Calculated properties

| Formula | Space group | Case | Theory | Ti–P nearest-neighbour bond length for charge +3 [Å] | Ti–Al nearest-neighbour bond length for charge +2 [Å] | Ti–Al nearest-neighbour bond length for charge +1 [Å] |
|---|---|---|---|---|---|---|
| ordered In$_{0.25}$Al$_{0.75}$P | P$\bar{4}$3m | Ti interstitial defect ($\mathrm{Ti_{i}}$), an ordered alloy | DD-RSH-CAM | 2.36 | 2.64 | 2.60 |